DFT results

RhCu2 in Immm, no. 71 / DFT (r2SCAN) / electrical resistivity at 300 K: 9.7 μΩ·cm
CaAgPtGe2 in I-4m2, no. 119 / DFT (r2SCAN) / electrical resistivity at 300 K: 28.4 μΩ·cm
Zr3Cu2NiGa3 in P-62m, no. 189 / DFT (PBEsol) / electrical resistivity at 300 K: 56.9 μΩ·cm
SrMgAl3 in I-4m2, no. 119 / DFT (r2SCAN) / electrical resistivity at 300 K: 14.6 μΩ·cm
W2V2Si3Ge in Pm, no. 6, lattice parameters set to W2Ti2Si3Ge values / DFT (PBEsol) / electrical resistivity at 300 K: 27.7 μΩ·cm
TiTaAuC in R3m, no. 160 / DFT (PBEsol) (remark: doubtful) / electrical resistivity at 300 K: 55.4 μΩ·cm
TiW2C2 in Immm / DFT (r2SCAN) / electrical resistivity at 300 K: 22.6 μΩ·cm
TaPdSi in P-62m, no. 189, lattice parameters set to ZrPdSi values / DFT (PBEsol) (remark: doubtful) / electrical resistivity at 300 K: 391.3 μΩ·cm
Rh3Zn in P4/mmm, no. 123, lattice parameters set to Cu3Zn values / DFT (PBEsol) / electrical resistivity at 300 K: 7.1 μΩ·cm
La3Sb2S in P-3m1, no. 164 / DFT (PBEsol) / electrical resistivity at 300 K: 44.3 μΩ·cm
Sc4Pt3 in R-3m, no. 166 / DFT (r2SCAN) / electrical resistivity at 300 K: 28.9 μΩ·cm
ZnMoPt6 in P4/mmm, on the lattice of MgMoPt6 / DFT (PBEsol) / electrical resistivity at 300 K: 28.8 μΩ·cm
NbTiSi2 in Pmn21, no. 31 / DFT (r2SCAN) / electrical resistivity at 300 K: 28.1 μΩ·cm
TiW2Nb3C3 in R3 / DFT (PBEsol) / electrical resistivity at 300 K: 24.2 μΩ·cm
Pt2GeSi in Pmn21, no. 31, lattice parameters set to Ni2GeSi values / DFT (PBEsol) / electrical resistivity at 300 K: 12.9 μΩ·cm
ZrVN in P3m1, no. 156 / DFT (r2SCAN) / electrical resistivity at 300 K: 42.4 μΩ·cm